La6SnSb2Te3 in C2/m, Sb-121 Mossbauer data by r2SCAN+rVV10 -> δ(Sb) relative to InSb 1.19 mm/s, eQV_zz(Sb) -0.80 mm/s, Sb-site V_zz 1.82 ×10²¹ V/m², EFG asymmetry parameter η at the Sb site 0.32
Mg4MnSe5 in C2/m by HSE06 hybrid DFT -> calculated band gap 2.4 eV
ZrAgZnIn in Pmmm by r2SCAN meta-GGA -> 4d-projected electron count per Zr site in the occupied bands 3.4, centroid of the occupied Zr 4d PDOS (E_F = 0) -1.53 eV, 4d-projected electron count per Ag site in the occupied bands 9.7, centroid of the occupied Ag 4d PDOS (E_F = 0) -4.92 eV, 3d-projected electron count per Zn site in the occupied bands 10, centroid of the occupied Zn 3d PDOS (E_F = 0) -7.07 eV
Rb2U3O8(SeO3)2 in P-1 by r2SCAN meta-GGA -> average Rb Bader charge 0.91 e, average U Bader charge 3.06 e, average Se Bader charge 2.10 e, average O Bader charge -1.08 e
La2InAlO6 in P21/c by r2SCAN meta-GGA -> bulk elastic modulus 173 GPa
Na3LiNiRuO6 in C2 by HSE06 hybrid DFT -> calculated minimum direct band gap 2.46 eV
CaLa2Mg5 in I4/mmm by r2SCAN meta-GGA -> normalized volume derivative of the magnetic moment, (V/M)(dM/dV) 3.08, incompressibility K 31.7 GPa
Cs3Ta5O14 in P31m by r2SCAN meta-GGA -> formation enthalpy -2.9 eV/atom